First-principles data

hexagonal SrPtP (P6_3/mmc, hexagonal) / r2SCAN meta-GGA / signed spin polarisation of the current (majority +, minority −): 0.0 % / lowest plasma frequency ωp along any direction: 1.24 eV / maximum plasma frequency over all directions: 6.15 eV / ρ × λ: 15.2 10⁻¹⁶ Ω m² / best-axis ρλ product: 10.5 10⁻¹⁶ Ω m² / resistivity–mean free path product along the least favorable axis: 128.4 10⁻¹⁶ Ω m²
trigonal W3P2Se6F6 (P321, trigonal), gap: HSE06, wavelength: 589, thickness: 500 / HSE06 (with r²SCAN's spin-orbit coupling added) / calculated band-gap energy (incl. SOC): 1.79 eV / calculated direct–fundamental bandgap difference ΔEg with spin-orbit coupling (SOC): 0.00 eV
InGaBr4 (Pnna) / r²SCAN+rVV10 / theoretical density: 4.27 g/cm^3 / crystal binding energy relative to isolated atoms: 2.84 eV per atom
monoclinic NbS2Cl2 (C2/c, monoclinic), temperature: 300 / r²SCAN+rVV10 / vdW-corrected r2SCAN phonon thermal conductivity κph in the direction of best heat conduction at room temperature: 10.2 W/m·K / isotopically pure average lattice thermal conductivity at room temperature (r2SCAN, BTE): 6.39 W/m·K / r2SCAN BTE 4ph share of heat-carrying phonon scattering at room temperature: 5 % / MFP below which phonons contribute 50% of κ_lat at room temperature (r²SCAN, BTE): 53.4 nm
tetragonal SrCdAsF (P4/nmm, tetragonal), temperature: 300 / Boltzmann equation in r²SCAN+rVV10 / lattice thermal conductivity (κxx + κyy + κzz)/3 at room temperature (r2SCAN, BTE): 2.81 W/m·K
rhombohedral SrPoO3 (R3c, rhombohedral) / HSE06 hybrid DFT / formation energy: -1.77 eV per atom
rutile stannic oxide / r²SCAN+rVV10 with independent particles and r²SCAN+rVV10's gap / ion-clamped dielectric constant within the independent-particle approximation (IPA): 4.07 / polarization anisotropy of the absorption onset: 0.73 eV [lab value: electronic permittivity = 4 (rutile)]
tetragonal copper iron selenide (I-42d, tetragonal) / r2SCAN meta-GGA / total magnetic moment per atom: 0.00 μB per atom
paraelectric antimony sulfide iodide / r²SCAN+rVV10 / maximum eigenvalue of the hole effective-mass tensor: 1.61 m₀ / energy separation between the highest and second-highest valence bands at the VBM k-point: 0.00 eV / smallest vertical gap to the next band up among states near the conduction band edge: 0.00 eV / closest approach in energy of the top valence band to the next lower band around the VBM: 0.00 eV / mean effective mass m* of the heavier charge carrier: 0.99 m₀
orthorhombic Y5Al2Sb (Cmcm, orthorhombic) / r2SCAN meta-GGA / √⟨v_F²⟩: 1.65 10⁵ m/s
Rb2Nb3Sn5I (P-6m2) / r2SCAN meta-GGA / V/N: 35.9 Å³/atom
orthorhombic CaSc3Zn8 (Pmmm, orthorhombic) / r²SCAN+rVV10 / maximum plasma frequency over all directions: 5.92 eV / difference between the maximum and minimum plasma frequencies: 3.06 eV
cubic ZrGa2 (Fd-3m, cubic) / DFT (PBEsol) / resistivity ρ at 300 K: 26.4 micro-ohm cm
tetragonal KWO2N (P4mm, tetragonal) / r²SCAN+rVV10 / theoretical density: 6.78 g/cm^3 / crystal binding energy relative to isolated atoms: 5.72 eV per atom
rhombohedral Cs2LiGaF6 (R3m, rhombohedral) / r2SCAN meta-GGA / high-frequency dielectric constant ε∞: 2.29 / min. optical phonon freq. (Γ point): 77 cm-1 / highest zone-centre vibrational frequency including the LO shift: 521 cm-1 / mean polar phonon frequency: 159 cm-1
orthorhombic indium telluride chloride (Pnnm, orthorhombic) / derived from a calculation of effective masses (r²SCAN on HSE06+D3's structure, without spin-orbit coupling) / r2SCAN-calculated average conduction-band effective mass parallel to the layers: 0.23 m₀
cubic Li2PdBi (F-43m, cubic) / anisotropic Eliashberg theory in r²SCAN / anisotropic Eliashberg Tc (r2SCAN): 1.0 K
rhombohedral Li4ZnAs2 (R3m, rhombohedral) / r²SCAN+rVV10 / formation energy: -0.71 eV per atom
orthorhombic LiCaAs (Pnma, orthorhombic) / HSE06 hybrid DFT / calculated minimum direct band gap: 1.83 eV / theoretical density: 3.29 g/cm^3 / energy relative to competing phases: -81 meV per atom
tetragonal Li2BaPd2 (P4/mmm, tetragonal) / DFT (PBEsol) / theoretical density: 5.90 g/cm^3 / N(EF): 0.30 per eV per atom
tetragonal Hf2Pd3AgIn2 (P-4m2, tetragonal) / r2SCAN meta-GGA / formation energy: -0.57 eV per atom
tetragonal CaZn(SCN)4 (I-4, tetragonal) / DD-r²SCANH with spin-orbit coupling / calculated Eg: 6.04 eV
rhombohedral LiSr2MnH6 (R-3m, rhombohedral) / HSE06 hybrid DFT / calculated minimum direct band gap: 3.25 eV
hexagonal YAl3C3 (P6_3/mmc, hexagonal) / r²SCAN+rVV10 / maximum eigenvalue of the hole effective-mass tensor: 1.04 m₀ / energy separation between the highest and second-highest valence bands at the VBM k-point: 0.28 eV / smallest vertical gap to the next band up among states near the conduction band edge: 0.16 eV / closest approach in energy of the top valence band to the next lower band around the VBM: 0.19 eV / mean effective mass m* of the heavier charge carrier: 0.37 m₀ / e–h directional contrast: 14.6